First-principles data

Ti2AuAl3 [P6_3/mmc] by DFT-r2SCAN → quadrupole coupling size (Au) 49.7 MHz, highest NQR line (Au) 24.8 MHz
Pt3CuB [C2/m] by DFT-r2SCAN → quadrupole coupling size (B) 0.341 MHz, highest NQR line (B) 0.171 MHz
scheelite-type RbOsO4 by DFT-r2SCAN → quadrupole coupling size (Os) 291 MHz, highest NQR line (Os) 145 MHz
Mg8RuAu2 [Immm] by DFT-r2SCAN → quadrupole coupling size (Au) 47.8 MHz, highest NQR line (Au) 26.6 MHz
Ba6MgIn [I4/mmm] by DFT-r2SCAN → quadrupole coupling size (In) 13.2 MHz, highest NQR line (In) 2.20 MHz
Cu2HgMnS4 [I-42m] by DFT-r2SCAN → quadrupole coupling size (Hg) 19.0 MHz, highest NQR line (Hg) 9.50 MHz
Zr5VAu2 [P-4m2] by DFT-r2SCAN → quadrupole coupling size (Au) 28.2 MHz, highest NQR line (Au) 14.3 MHz
Cs2OsP2 [Ibam] by r2SCAN+rVV10 → quadrupole coupling size (Os) 131 MHz, highest NQR line (Os) 70.6 MHz
SrIrGe3 [I4mm] by DFT-r2SCAN → quadrupole coupling size (Ir) 25.7 MHz, highest NQR line (Ir) 12.9 MHz
Mg3HgCl8 [R-3m] by r2SCAN+rVV10 → quadrupole coupling size (Hg) 50.6 MHz, highest NQR line (Hg) 25.3 MHz
RuAu2Zn5 [I4/mmm] by DFT-r2SCAN → quadrupole coupling size (Au) 94.6 MHz, highest NQR line (Au) 47.3 MHz
MoIr2Al8 [Immm] by DFT-r2SCAN → quadrupole coupling size (Ir) 303 MHz, highest NQR line (Ir) 174 MHz